Computed values

Al$_8$C$_2$S$_7$O (space group Cm, No. 8), -1.5% biaxial strain parallel to (010) | DFT (r2SCAN) | hole effective mass (harmonic mean over directions) 1.239 m_e | strain energy 3.260 meV per atom | mean in-plane stress σ$_∥$ (positive = tensile) -1.844 GPa
In$_2$Al$_4$As$_3$P$_3$ (space group P3m1, No. 156), -0.75% biaxial strain parallel to (0001) | DFT (r2SCAN) | hole effective mass (harmonic mean over directions) 0.297 m_e | strain energy 1.397 meV per atom | mean in-plane stress σ$_∥$ (positive = tensile) -1.273 GPa
LuBiC$_3$N$_6$ (space group R3, No. 146), biaxially strained by +2% in the (0001) plane, cell otherwise fixed | HLE16 | hole effective mass (harmonic mean over directions) 2.384 m_e
NaAg$_2$YCl$_6$ (space group R3, No. 146) | optB88-vdW (remark: doubtful) | hole effective mass (harmonic mean over directions) 2.516 m_e